According to r2SCAN, Sr2NiIr3Ga4 (space group P-4m2) has a NN Ir–Ga separation of 2.47 angstrom, a NN Ni–Ga separation of 2.47 angstrom and a NN Sr–Ga separation of 3.27 angstrom.
At the r²SCAN+rVV10 level, tetragonal Zn₂AlTe₄ (space group P4̄2m) shows a NN Al–Te separation of 2.62 angstrom and a NN Zn–Te separation of 2.63 angstrom.
According to r²SCAN+rVV10, orthorhombic Y₂ZnTe₄ (space group Pnma) has a NN Zn–Te separation of 2.61 angstrom and a NN Y–Te separation of 3.05 angstrom.
According to r²SCAN+rVV10, monoclinic Na₂H₂P₂O₇·6H₂O (space group C2/c) has a NN H–O separation of 0.97 angstrom, a NN P–O separation of 1.50 angstrom and a NN Na–O separation of 2.31 angstrom.
At the r2SCAN level, orthorhombic Hf₃CuN (space group Cmcm) shows a NN Hf–N separation of 2.24 angstrom and a NN Hf–Cu separation of 2.70 angstrom.
According to r2SCAN, Ag3Cd4F12 (space group Im-3) has a NN Cd–F separation of 2.23 angstrom and a NN Ag–F separation of 2.26 angstrom.
At the r²SCAN+rVV10 level, monoclinic C₁₇H₁₆N₄ (space group Pc) shows a NN C–H separation of 1.08 angstrom, a NN C–N separation of 1.16 angstrom and a minimum C–C interatomic distance of 1.37 angstrom.
According to r2SCAN, Ti4ZnC3 (space group P63/mmc) has a NN Ti–C separation of 2.07 angstrom and a NN Ti–Zn separation of 2.87 angstrom.
According to r²SCAN+rVV10, AlPS4 (space group P-1) has a NN P–S separation of 2.01 angstrom and a NN Al–S separation of 2.39 angstrom.
According to r²SCAN+U+rVV10, monoclinic CrVI₆ (space group C2/c) has a NN V–I separation of 2.71 angstrom and a NN Cr–I separation of 2.74 angstrom.
According to r²SCAN+rVV10, tetragonal Sr₄MnP₄ (space group P4₂/nmc) has a NN Mn–P separation of 2.31 angstrom and a NN Sr–P separation of 3.11 angstrom.
At the r2SCAN level, orthorhombic CaLaNi₂Si₄ (space group Amm2) shows a NN Ni–Si separation of 2.29 angstrom, a NN Ca–Si separation of 3.08 angstrom and a NN La–Si separation of 3.12 angstrom.
At the r2SCAN level, orthorhombic TaNiSi (space group Pnma) shows a NN Ni–Si separation of 2.28 angstrom and a NN Ta–Si separation of 2.62 angstrom.
At the r2SCAN level, orthorhombic Sc₃Bi₂Se (space group Fddd) shows a NN Sc–Se separation of 2.81 angstrom and a NN Sc–Bi separation of 2.93 angstrom.
According to r²SCAN+rVV10, monoclinic RbAuZrTe₃ (space group P2₁/m) has a NN Au–Te separation of 2.72 angstrom, a NN Zr–Te separation of 2.83 angstrom and a NN Rb–Te separation of 3.58 angstrom.
At the r2SCAN level, tetragonal La₂MgP₂ (space group P4/mbm) shows a NN La–P separation of 2.89 angstrom and a NN Mg–P separation of 2.92 angstrom.
According to r2SCAN, triclinic SrAgP₃O₉ (space group P1̄) has a NN P–O separation of 1.48 angstrom, a NN Ag–O separation of 2.38 angstrom and a NN Sr–O separation of 2.48 angstrom.
According to r²SCAN+rVV10, RbDySnCl6 (space group P312) has a NN Dy–Cl separation of 2.64 angstrom, a NN Sn–Cl separation of 2.83 angstrom and a NN Rb–Cl separation of 3.24 angstrom.
At the r²SCAN+rVV10 level, Sb2Te (space group Cmcm) shows a minimum Sb–Sb interatomic distance of 3.00 angstrom and a NN Sb–Te separation of 3.08 angstrom.
According to r2SCAN, orthorhombic Co₂Rh₃Pd (space group Cmcm) has a NN Co–Rh separation of 2.54 angstrom and a NN Co–Pd separation of 2.65 angstrom.
At the r2SCAN level, hexagonal Y₅Ga₃ (space group P6₃/mcm) shows a NN Y–Ga separation of 2.98 angstrom.
According to r2SCAN, monoclinic Li₂PaTi₂S₆ (space group C2/m) has a NN Ti–S separation of 2.52 angstrom, a NN Li–S separation of 2.56 angstrom and a NN Pa–S separation of 2.65 angstrom.
At the r2SCAN level, tetragonal CaZnGaAl₂ (space group I4mm) shows a NN Zn–Ga separation of 2.46 angstrom, a NN Zn–Al separation of 2.58 angstrom and a NN Ca–Ga separation of 3.16 angstrom.
At the r²SCAN+rVV10 level, tetragonal Cs₄TiS₄ (space group P4₂/nmc) shows a NN Ti–S separation of 2.27 angstrom and a NN Cs–S separation of 3.50 angstrom.